First-principles data

W3Se5Te (No. 8) / rev-vdW-DF2 / mean distance from the W site to its 6 nearest neighbours: 2.579 Å